DFT results

Q: What does PET-OMat-S (machine-learned potential) give for In2Ni3Ca (space group P6/mmm, no. 191)?
A: The heat of formation is -0.18 eV per atom.

Q: What does DFT-LDA give for Cs2InGaSe4 (space group C2)?
A: The hole effective mass (harmonic mean over directions) is 0.999 mₑ, the polycrystalline shear modulus in the Voigt-Reuss-Hill approximation is 7.61 GPa, the E_VRH is 19.84 GPa, the ω_max(Γ) of the simulation cell is 265.2 cm-1, the energy of mixing ΔE_mix (reference states: CsInSe2 and CsGaSe2, both in space group C2/c) is 4.521 meV atom⁻¹ and the Poisson's ratio from the Hill-averaged bulk and shear moduli is 0.303.

Q: What does DD-RSH-CAM give for GeS2 (space group P42/nmc) (+2.4% shear strain between [100] and [001])?
A: The calculated bandgap is 2.77 eV.
When unstrained GeS2 (phase not stated) is measured, the band gap is 3.4 eV.

Task: estimate the r²SCAN+rVV10 result for Pd2NbP2 (space group P-3m1, no. 164).
Answer: heat of formation -0.59 eV per atom

Q: What does DFT (r2SCAN) give for RuCa2N2 (space group I4/mmm, no. 139) (on the lattice of Ba2RuN2)?
A: The mean nearest-neighbour distance is 2.248 angstrom and the mean bond length between the Ca site and its 5 nearest neighbours is 2.929 angstrom.

Task: estimate the PET-OMAD-S (machine-learned potential) result for Cu4AgTa (space group F-43m, no. 216).
Answer: heat of formation 0.06 eV per atom

Q: What does DFT (r2SCAN) give for Ga6N3PAs2 (space group P31m, no. 157)?
A: The density of states within about 0.4 eV of the Fermi energy is 0.087 states/eV per atom.

Q: What does DFT-LDA give for Rb2TeCl2Br4 (space group I4/m)?
A: The mean atomic volume is 29.9 Å^3/atom.

Task: estimate the DFT (r2SCAN) result for half-Heusler CuMgSb (remark: doubtful).
Answer: resistivity ρ at 300 K 26.4 μΩ cm

Task: estimate the PET-OMat-S (machine-learned potential) result for Ba4CuZn (space group P4/mmm).
Answer: lowest q = 0 optical phonon frequency ν_opt (minus sign if imaginary) 21.54 cm-1

Q: What does DFT (PBEsol) give for SnGe (space group P-3m1, no. 164)?
A: The mean atomic volume is 28.7 Å^3/atom.

Task: estimate the DFT (r2SCAN) result for LiCoBr4 (space group I-4).
Answer: shear sound speed (polycrystalline) 1.113 km/s and Debye temperature from elastic constants 117.2 K

Q: What does hybrid DFT (HSE06) give for CaSn3O4 (space group P-62c)?
A: The calculated bandgap is 2.09 eV.

Q: What does DFT (r2SCAN) give for ZnCdMg2O4 (space group I-42m, no. 121) (+2.4% biaxial strain in the (001) plane, other dimensions held)?
A: The mean nearest-neighbour distance is 2.035 angstrom, the minimum first-shell distance around Cd is 2.217 angstrom and the longest Cd–neighbour distance in the first coordination sphere is 2.217 angstrom.

Q: What does hybrid DFT (HSE06) give for CaAgZnSi2 (space group I-4m2) (-1.5% biaxial strain in the (001) plane)?
A: The calculated bandgap is 0.00 eV.

Task: estimate the DFT-LDA result for In3As2Sb (space group Cmc21, no. 36) (remark: doubtful: it includes the strain energy of another functional's geometry).
Answer: heat of formation -0.15 eV per atom